Calculations on the reaction in which OH⁻, accompanied by N(CH$_3$)$_4$⁺, splits the Si–N bond of the silicon nitride model fragment Si(NH$_2$)(OH)$_2$-N(SiH$_3$)$_2$ in an aqueous medium (3 further explicit waters, etchant at 1 mol/L, its parts already together, associative path) with LC-ωPBE-D3(BJ)/SMD//B3LYP-D4 (remark: this method missed its lab check) yield a Gibbs energy of the fourth transition state relative to the separated reactants (Si-N breaks and H transfer, 25 °C) of 49.2 kJ/mol and a Gibbs energy of the product complex relative to the separated reactants (25 °C) of -27.4 kJ/mol.
With LC-ωPBE-D3(BJ)/SMD//B3LYP-D4, we obtain for F⁻-assisted hydrolysis of the Si–O bond in SiF$_3$-OSi(OH)$_3$ (SiO$_2$ cluster model) in aqueous solution (3 further explicit waters, etchant at 1 mol/L, associative path) (remark: this method missed its lab check; in ωB97M-V/SMD it lies below a neighboring minimum, so is no barrier from that side) a Gibbs energy of the fourth transition state relative to the separated reactants (Si-O breaks, 25 °C) of 11.3 kJ/mol.
Calculations on neutral hydrolysis of the Si–O bond in the Sn silicate model cluster SiF$_3$-OSn(OH)$_3$ in water (3 further explicit waters, in pure water, associative path) with LC-ωPBE-D3(BJ)/SMD//B3LYP-D4 (remark: this method missed its lab check; no saddle was found, so a constrained structure stands in for it; includes the metal's uptake of water; the metal may hold too few waters; forms with a further bridge, which can be much lower, were left out) yield a Gibbs energy of the fourth transition state relative to the separated reactants (Si-O breaks, 25 °C) of -14.1 kJ/mol.
Calculations on the aqueous cleavage of the Si-Si bond of SiF3-Si(SiH3)2GeH3 (a cluster model of SiGe) by F⁻ (3 further explicit waters, etchant at 1 mol/L, associative path) with ωB97M-V/C-PCM//B3LYP-D4 (remark: this method missed its lab check; in ωB97M-V/SMD it lies below a neighboring minimum, so is no barrier from that side) yield a Gibbs energy of the fourth transition state relative to the separated reactants (2 H transfers, 25 °C) of -4.6 kJ/mol.
With ωB97M-V/C-PCM//B3LYP-D4, we obtain for Si-H oxidation in SiH$_2$(NH$_2$)-H by aqueous HO$_2$⁻ (H-rich nitride or polysilazane cluster model) (3 further explicit waters, etchant at 1 mol/L, multistep oxidation) (remark: this method missed its lab check; probably too high, as this functional overestimates saddles with a long O-O bond) a Gibbs energy of the fourth transition state relative to the separated reactants (H-O forms, Si-H breaks and O-O breaks, 25 °C) of 50.1 kJ/mol.
With ωB97M-V/C-PCM//B3LYP-D4, we obtain for the Si–C bond-breaking reaction of SiF$_3$-C(SiH$_3$)$_3$ (a cluster modeling SiC or SiCO) with HF$_2$⁻ in water (3 further explicit waters, etchant at 1 mol/L, associative path) (remark: this method missed its lab check; in ωB97M-V/SMD it lies below a neighboring minimum, so is no barrier from that side) a Gibbs energy of the fourth transition state relative to the separated reactants (2 H transfers, 25 °C) of 85.2 kJ/mol.
With ωB97M-V/SMD//B3LYP-D4, we obtain for the aqueous cleavage of the Si-H bond of SiH(NH2)2-H (a cluster model of hydrogen-rich nitride or polysilazane) by water (3 further explicit waters, in pure water, associative path) (remark: this method missed its lab check) a Gibbs energy of the fourth transition state relative to the separated reactants (Si-O forms and 2 H transfers, 25 °C) of 39.7 kJ/mol, a Gibbs energy of the fourth intermediate relative to the separated reactants (adduct, 25 °C) of -30.9 kJ/mol, a Gibbs energy of the fifth transition state relative to the separated reactants (Si-H breaks, 25 °C) of 33.5 kJ/mol, a Gibbs energy of the fifth intermediate relative to the separated reactants (with the bond broken and a new group on the center, 25 °C) of 0.7 kJ/mol, a Gibbs energy of the sixth transition state relative to the separated reactants (H transfer, 25 °C) of 4.0 kJ/mol and a Gibbs energy of the product complex relative to the separated reactants (25 °C) of -99.3 kJ/mol.
Calculations on Si-Si bond cleavage in SiH$_2$F-SiH$_3$ (a cluster model of silicon) by NH$_2$O⁻ in aqueous solution (3 further explicit waters, etchant at 1 mol/L, associative path) with ωB97M-V/SMD//B3LYP-D4 (remark: this method missed its lab check) yield a Gibbs energy of the fourth transition state relative to the separated reactants (H transfer, 25 °C) of -13.7 kJ/mol and a Gibbs energy of the product complex relative to the separated reactants (25 °C) of -150.3 kJ/mol.
Calculations on Si–Si bond cleavage in the silicon cluster model SiHF$_2$-SiH$_3$ by HF$_2$⁻ in the presence of NH$_4$⁺ in aqueous solution (3 further explicit waters, etchant at 1 mol/L, its parts already together, associative path) with ωB97M-V/C-PCM//B3LYP-D4 (remark: this method missed its lab check; in ωB97M-V/SMD it lies below a neighboring minimum, so is no barrier from that side) yield a Gibbs energy of the fourth transition state relative to the separated reactants (2 H transfers, 25 °C) of 39.2 kJ/mol.
Calculations on the aqueous cleavage of the Si-N bond of Si(SiH3)2(NH2)-NHSiH3 (a cluster model of silicon-rich nitride) by water (helped by H3PO4) (3 further explicit waters, etchant at 1 mol/L, associative path) with ωB97M-V/SMD//B3LYP-D4 (remark: this method missed its lab check; in ωB97M-V/SMD it lies below a neighboring minimum, so is no barrier from that side) yield a Gibbs energy of the fourth transition state relative to the separated reactants (H transfer, 25 °C) of -3.5 kJ/mol.
Calculations on the attack of HF(aq) that breaks the Si–N bond of SiF$_3$-N(SiH$_3$)$_2$ (a cluster representing silicon nitride) (4 further explicit waters, etchant at 1 mol/L, associative path) with ωB97M-V/C-PCM//B3LYP-D4 (remark: this method missed its lab check) yield a Gibbs energy of the fourth transition state relative to the separated reactants (Si-N breaks, 25 °C) of -6.7 kJ/mol and a Gibbs energy of the product complex relative to the separated reactants (25 °C) of -25.4 kJ/mol.
With PBE0-D3(BJ)/SMD//B3LYP-D4, we obtain for Si(NH$_2$)$_3$–N(CH$_3$)SiH$_3$ + H2O (aqueous Si–N cleavage, SiCN cluster model) (3 further explicit waters, in pure water, associative path) (remark: this method missed its lab check; in ωB97M-V/SMD it lies below a neighboring minimum, so is no barrier from that side) a Gibbs energy of the fourth transition state relative to the separated reactants (H transfer, 25 °C) of 23.3 kJ/mol.